Compound & Symmetry & System & Theory & Remark & Result \\
\hline
CsCl-type AuZn & - & strained +1.5% in shear between [001] and [110] & PBE+D4 & - & density of states within about 0.2 eV of the Fermi level 0.235 states/eV per atom; mean Fermi velocity 15.13 10⁵ m/s; energy relative to the unstrained cell 0.775 meV/atom; shear stress 1.016 GPa \\
SrCaVO4 & I4mm & strained +2.25% in shear between [001] and [110] & PBE & - & density of states within about 0.2 eV of the Fermi level 0.318 states/eV per atom; spin polarisation near the Fermi level 82.95 %; largest spin moment on one atom 0.621 μB; energy relative to the unstrained cell 1.382 meV/atom; shear stress 1.548 GPa \\
Hf3Ru3BiAsP & P-6 & at 10 GPa & PBE & - & density of states within about 0.2 eV of the Fermi level 0.439 states/eV per atom \\
Cr & Im-3m & - & r2SCAN & doubtful & density of states within about 0.2 eV of the Fermi level 0.585 states/eV per atom; mean Fermi velocity 5.563 10⁵ m/s \\
Cd2Zn3O5 & Immm & at 4 GPa & optB88-vdW & doubtful & density of states within about 0.2 eV of the Fermi level 0.045 states/eV per atom \\
AgInO3 & R3m & - & revPBE & - & density of states within about 0.2 eV of the Fermi level 0.280 states/eV per atom \\
ordered PtSi0.25Ge0.75 & Pm & (100) biaxial strain, ε = +1% & optB88-vdW & - & density of states within about 0.2 eV of the Fermi level 0.297 states/eV per atom; energy relative to the unstrained cell 1.823 meV/atom; mean in-plane stress, positive in tension 1.640 GPa \\
NbWMo & P3m1 & - & PBEsol & - & density of states within about 0.2 eV of the Fermi level 0.486 states/eV per atom; mean Fermi velocity 7.975 10⁵ m/s \\
Ca2RuNbO6 & I4/m & - & revPBE & - & density of states within about 0.2 eV of the Fermi level 0.371 states/eV per atom; spin polarisation near the Fermi level -93.98 %; largest spin moment on one atom 0.748 μB \\
MgPb & Pmma & +3% biaxial strain in the (001) plane & r2SCAN & - & density of states within about 0.2 eV of the Fermi level 0.410 states/eV per atom; mean in-plane stress, positive in tension 0.708 GPa \\
Ag3Sn & Pm-3m & - & BLYP & - & density of states within about 0.2 eV of the Fermi level 0.346 states/eV per atom; mean Fermi velocity 10.58 10⁵ m/s \\
Au3Ag2In2Sn3 & Pm & at a pressure of 6 GPa & WC & - & density of states within about 0.2 eV of the Fermi level 0.355 states/eV per atom \\
InBN2 & P-6m2 & fixed GaBN2 cell & SCAN & - & density of states within about 0.2 eV of the Fermi level 0.185 states/eV per atom; mean Fermi velocity 4.026 10⁵ m/s \\
TaWCN & Pmm2 & under uniaxial strain of +3% in the [001] direction & rev-vdW-DF2 & - & density of states within about 0.2 eV of the Fermi level 0.093 states/eV per atom; energy relative to the unstrained cell 16.94 meV/atom; uniaxial stress, positive in tension 16.83 GPa \\
PbCdSnTe4 & R3m & uniaxial ε_[0001] = -4.5%, ε⊥ = 0 & PBE & - & density of states within about 0.2 eV of the Fermi level 0.510 states/eV per atom \\
RuCo7 & Amm2 & under uniaxial strain of +1% in the [010] direction & PBE & - & density of states within about 0.2 eV of the Fermi level 1.089 states/eV per atom; spin polarisation near the Fermi level -36.66 %; largest spin moment on one atom 1.670 μB; energy relative to the unstrained cell 1.056 meV/atom; uniaxial stress, positive in tension 3.226 GPa \\